Calculated properties

- orthorhombic YFeO3 (001)/cubic AlP (110) heterojunction: r2SCAN+rVV10 with HSE06 band edges barrier height for holes going from YFeO3 to AlP -1.90 eV, barrier height for electrons going from AlP to YFeO3 -0.53 eV
- Fm-3m PbSe(100) on Fm-3m RbCl(100): r2SCAN+rVV10 with HSE06 band edges barrier height for holes going from PbSe to RbCl 3.02 eV
- P4/nmm SrHBr(001) on Pnma Sb2Se3(100): r2SCAN+rVV10 with HSE06 band edges barrier height for holes going from SrHBr to Sb2Se3 -1.40 eV, barrier height for electrons going from Sb2Se3 to SrHBr 2.04 eV
- orthorhombic ZrGeTe4 (010)/orthorhombic LaCrO3 (100) heterojunction: r2SCAN+rVV10 with HSE06 band edges barrier height for holes going from ZrGeTe4 to LaCrO3 1.53 eV, barrier height for electrons going from LaCrO3 to ZrGeTe4 -2.24 eV
- tetragonal MgF2 (110)/cubic SrTiO3 (100) heterojunction: r2SCAN+rVV10 with HSE06 band edges barrier height for holes going from MgF2 to SrTiO3 -3.35 eV, barrier height for electrons going from SrTiO3 to MgF2 2.95 eV
- cubic PbS (110)/tetragonal MnF2 (100) heterojunction: r2SCAN+rVV10 with HSE06 band edges barrier height for holes going from PbS to MnF2 1.60 eV
- tetragonal Ba2ZrO4 (001)/cubic CdTe (100) heterojunction: r2SCAN+rVV10 with HSE06 band edges barrier height for holes going from Ba2ZrO4 to CdTe -1.72 eV, barrier height for electrons going from CdTe to Ba2ZrO4 1.60 eV
- tetragonal CdSnP2 (110)/tetragonal InGaP2 (112) [zincblende (110)] heterojunction, fit 3: r2SCAN+rVV10 with HSE06 band edges (remark: not checked against measurements) barrier height for holes going from CdSnP2 to InGaP2 0.05 eV, barrier height for electrons going from InGaP2 to CdSnP2 -0.54 eV
- tetragonal Cu2ZnSiTe4 (001)/SnSe (010) (Cmcm) heterojunction: r2SCAN+rVV10 with HSE06 band edges barrier height for holes going from Cu2ZnSiTe4 to SnSe 0.00 eV, barrier height for electrons going from SnSe to Cu2ZnSiTe4 0.39 eV
- P-4m2 InGaAs2(001) [zincblende (100)] on F-43m GaAs(100), fit 2: r2SCAN+rVV10 with HSE06 band edges (remark: not checked against measurements) barrier height for holes going from InGaAs2 to GaAs 0.08 eV, barrier height for electrons going from GaAs to InGaAs2 -0.66 eV
- cubic LiF (100)/monoclinic Y2MoO6 (100) heterojunction: r2SCAN+rVV10 with HSE06 band edges barrier height for holes going from LiF to Y2MoO6 -3.01 eV, barrier height for electrons going from Y2MoO6 to LiF 5.50 eV
- cubic PbSe (100)/orthorhombic PbBr2 (100) heterojunction: r2SCAN+rVV10 with HSE06 band edges barrier height for holes going from PbSe to PbBr2 2.48 eV